Simulation summary

| Formula | Space group | System | Method | Remark | Result |
|---|---|---|---|---|---|
| YScVAsO8 | I-4m2 | - | r²SCAN | - | C$_{44}$ 57.14 GPa; enthalpy of mixing ΔH$_{mix}$ from the I-4m2 end members Y$_{2}$VAsO$_{8}$ and Sc$_{2}$VAsO$_{8}$ 28.25 meV/atom; ν$_{H}$ 0.320; v$_{L}$ (polycrystal) 7.300 km s⁻¹; aggregate shear-wave velocity V$_{S}$ 3.754 km s⁻¹; elastic-constant Debye temperature T$_{D}$ 539.0 K |
| triclinic Mo$_{2}$BiCuO$_{8}$ | No. 1 | neutral Bi self-interstitial, 36-atom supercell | optPBE-vdW | doubtful | calculated largest energy gap near the Fermi level 0.580 eV |
| monoclinic Pb$_{2}$SrC$_{3}$O$_{9}$ | No. 5 | - | PBEsol | - | E$_{form}$ -1.73 eV atom⁻¹ |
| orthorhombic Au$_{6}$LuY | No. 25 | - | optPBE-vdW | - | E$_{form}$ -0.75 eV atom⁻¹ |
| cubic Fe$_{5}$Mn$_{3}$Nb$_{8}$ | No. 221 | - | LDA | doubtful: it includes the strain energy of another functional's geometry | enthalpy of mixing ΔH$_{mix}$ from the Pm-3m end members NbMn and NbFe 4.223 meV/atom |
| L12 SnPt$_{3}$ | - | Pt-site Au, Au doping level: 3.7% | r²SCAN | - | DOS within ~0.4 eV of E$_{F}$ 0.278 states/eV per atom |
| CrCu8 | I4/mmm | - | MACE-MPA-0 (machine-learned potential) | - | G$_{Hill}$ 41.54 GPa; Hill Young's modulus E$_{H}$ 112.4 GPa; C$_{11}$ 206.3 GPa; C$_{12}$ 62.49 GPa; C$_{13}$ 117.1 GPa; C$_{33}$ 140.2 GPa |
| (110) tetragonal Ga$_{4}$CoRh$_{3}$ surface | No. 123 | film thickness 4.2 Å | PBEsol | - | E$_{surf}$ 1.74 J/m2 |
| (010) monoclinic MoVO$_{5}$ surface | No. 8 | film thickness 3.7 Å | PBEsol | - | net magnetic moment μ 0.14 μ_B/atom |
| trigonal BaSi$_{2}$ | - | Ba-site Ta, Ta doping level: 16.7% | rSCAN | - | DOS within ~0.4 eV of E$_{F}$ 0.413 states/eV per atom |
| tetragonal Ni$_{4}$PdPt$_{3}$ | No. 99 | - | HSE06 | doubtful | E$_{form}$ -0.26 eV atom⁻¹ |
| rhombohedral Sn$_{6}$InCu$_{3}$Au$_{2}$ | No. 148 | neutral In antisite on the Au site, 24-atom supercell, elemental reference states | PBEsol | - | energy of formation 0.73 eV |